Simulation summary

Task: estimate the DFT-HSE06 result for beta-BBO (BaB2O4) (uniaxially strained by -1% along [0001]).
Answer: calculated direct gap E_g,dir 6.723 eV

Q: What does PET-OMat-S+D3(BJ) (machine-learned potential) give for InGa7Te2Se6 (No. 156) ((0001) in-plane biaxial strain of +1.6%)?
A: The cell volume per atom is 27 Å3/atom.

Q: What does HSEsol give for TiFe6Ge4Si2 (No. 191) (ε = +3% along [1-100], all other strain components zero)?
A: The calculated band gap is 0.0 eV.

Q: What does PBEsol+DMFT give for FePt2Ga (No. 139) (uniaxially strained by +2% along [001])?
A: The largest long-lived d-shell local moment in the paramagnetic state is 2.676 Bohr magnetons and the largest instantaneous d-shell moment m_inst is 2.839 Bohr magnetons.